At the r2SCAN+rVV10 level, monoclinic (P21/c) Hf0.5Zr0.5O2 with Sr on 3.12% of the cation sites and compensating vacancies on 1.56% of the O sites (clamped to the polar phase's (001) plane at +3% biaxial strain, in its own lowest orientation, one quasi-random Zr16Hf15SrO63 cell) shows a mean Born charge of strontium of 2.66 e, a mean Born charge of hafnium of 5.15 e, a mean Born charge of zirconium of 5.21 e and a mean Born charge of oxygen of -2.59 e.